Computed values

formula, case, method, remark, result
amorphous In-Ga-O with In:Ga = 1:2, "In atom (bonded to 5 O at 2.10 to 2.26 Å), pristine structure from quench run 6", HSE06 on r2SCAN geometries, "such values missed their lab check, which had only other elements; a learned potential made the glass; the sign means little, as η is near 1", ¹¹⁵In C_Q -235 MHz
amorphous In-Zn-O with In:Zn = 5:1, "In atom (bonded to 5 O at 2.08 to 2.15 Å), pristine structure from quench run 4", HSE06 on r2SCAN geometries, "such values missed their lab check, which had only other elements; a learned potential made the glass", ¹¹⁵In C_Q 207 MHz
amorphous In-Ga-O with In:Ga = 3:1, "In atom (bonded to 5 O; 3.85 Å from the defect) at an O vacancy with one H 2.3 Å away (charge -1; as H on metal; the missing O was bonded to 4 In; the metals nearest to the vacant site are Ga at 1.6 Å, In at 2.2 Å, In at 2.3 Å, In at 2.6 Å and In at 3.7 Å)", DFT-r2SCAN, "such values missed their lab check, which had only other elements; a learned potential made the glass; it may ionize in a larger cell; metals trap two of the electrons, and in HSE06 such forms are almost never as stable as charge +1; the sign means little, as η is near 1", ¹¹⁵In C_Q -232 MHz; EFG tensor asymmetry 0.96